DFT results

r2SCAN+rVV10 gives Ga2GeN4Zn (I-42m) a mass density of 6.14 g cm⁻³, a formation energy with respect to competing phases of 5 meV/atom and an atomization energy per atom of 4.42 eV/atom.
r2SCAN gives delafossite copper scandium oxide (R-3m) a mass density of 4.59 g cm⁻³, a formation energy with respect to competing phases of 12 meV/atom and an atomization energy per atom of 5.99 eV/atom.
r2SCAN+rVV10 predicts that K2O6TeZr (Fm-3m) has a mass density of 5.06 g cm⁻³, a formation energy with respect to competing phases of -70 meV/atom and an atomization energy per atom of 5.09 eV/atom.
r2SCAN gives Ba3Sn2 (P43212) a mass density of 5.36 g cm⁻³, a formation energy with respect to competing phases of -3 meV/atom and an atomization energy per atom of 3.33 eV/atom.
r2SCAN+rVV10 predicts that PRbSe3 (P3121) has a mass density of 3.94 g cm⁻³, a formation energy with respect to competing phases of -12 meV/atom and an atomization energy per atom of 3.14 eV/atom.
HSE06 gives Y2Te5 (Cmcm) a mass density of 6.44 g cm⁻³ and a formation energy with respect to competing phases of 22 meV/atom.
r2SCAN+rVV10 predicts that Zr3AlO (Cmcm) has a mass density of 6.14 g cm⁻³, a formation energy with respect to competing phases of 3 meV/atom, an atomization energy per atom of 6.33 eV/atom and a D(EF) of 0.48 per eV per atom.
r2SCAN gives Cd4BeS5 (I-4) a mass density of 4.54 g cm⁻³, a formation energy with respect to competing phases of 25 meV/atom and an atomization energy per atom of 3.15 eV/atom.
r2SCAN+U gives O10SrV4 (P-1) a mass density of 3.89 g cm⁻³ and a formation energy with respect to competing phases of -8 meV/atom.
r2SCAN gives CuKTe3Zr (Cmcm) a mass density of 5.35 g cm⁻³, a formation energy with respect to competing phases of -33 meV/atom and an atomization energy per atom of 3.83 eV/atom.
rev-vdW-DF2 predicts that ClHNPr (P63mc) has a mass density of 4.46 g cm⁻³ and a formation energy with respect to competing phases of -20 meV/atom.
optB86b-vdW gives H2Sr2Te (P-3m1) a mass density of 4.07 g cm⁻³ and a formation energy with respect to competing phases of 86 meV/atom.
r2SCAN predicts that β-Ta (P42/mnm) has a mass density of 16.30 g cm⁻³, a formation energy with respect to competing phases of -10 meV/atom, an atomization energy per atom of 7.97 eV/atom and a D(EF) of 0.69 per eV per atom. In experiments on it, the density is 16.326 g/cm³ (β). In experiments on Ta (Im-3m), the cohesive energy is 186.9 kcal/mol.
r2SCAN predicts that CaIn3La2 (P4/mmm) has a mass density of 6.09 g cm⁻³, a formation energy with respect to competing phases of 16 meV/atom, an atomization energy per atom of 3.48 eV/atom and a D(EF) of 0.74 per eV per atom.
r2SCAN+rVV10 gives AlGaP2 (P-4m2) a mass density of 3.25 g cm⁻³, a formation energy with respect to competing phases of 4 meV/atom and an atomization energy per atom of 4.09 eV/atom.
r2SCAN+rVV10 predicts that Ho2O2(CN2) (P-3m1) has a mass density of 7.05 g cm⁻³ and a formation energy with respect to competing phases of -67 meV/atom.